Simulation summary

crystal, symmetry, case, functional, remark, result
Be4ZrTi, Immm, -1% biaxial strain in the (001) plane, HISS, -, atomic volume 12.1 Å³ per atom
TiVZn₄, "F4̄3m, no. 216", -, r2SCAN meta-GGA, not the ground state, theoretical density 6.911 g/cm3; avg. NN distance rNN 2.624 Å; lattice parameter along the a axis 7.023 Å; mean V-site bond distance (CN = 16) 2.944 Å
VTiCN, "I4₁md, no. 109", -, mBEEF, -, calculated E_gap 0.00 eV
Mg₂Y₃Ag, "P4/mmm, no. 123", -, HSE06 hybrid DFT, -, E_form -0.21 eV atom⁻¹
InGa₃PSb₂As, "Pmm2, no. 25", -, HSE06 hybrid DFT, -, calculated minimum direct band gap 0.473 eV
B2 PdAl, "Pm3̄m, no. 221", -, DFT (PBEsol), doubtful: the cell isn't fully relaxed; without LO-TO splitting, highest phonon wavenumber at q = 0 (without LO–TO splitting) 238 1/cm
AgAl7, P4/mmm, -, HSE06 hybrid DFT, -, minimum optical phonon frequency ω_min at the Γ point (imaginary modes negative) 59.81 1/cm
ordered Cd₀.₃₇₅Zn₀.₆₂₅O, "P3m1, no. 156", on the lattice of Mg3Zn5O8, HSE03, -, calculated E_gap 0.88 eV
TiCu₂, "Cmcm, no. 63", -, TM, -, atomic volume 12.9 Å³ per atom
BaPd₂Pt₂Ag, "Imm2, no. 44", -, PBEsol+DMFT, -, largest paramagnetic-state d-shell local moment at long times 0.040 μB; largest unscreened (instantaneous) d-shell local moment 0.648 μB; mass enhancement m*/m 1.030
Rb3TlCl4, I4/mmm, +1.5% biaxial strain in the (100) plane, DFT (PBEsol), -, atomic volume 34.9 Å³ per atom
PtCuAgSb, F-43m, -, HSE06 hybrid DFT, -, calculated E_gap 0.00 eV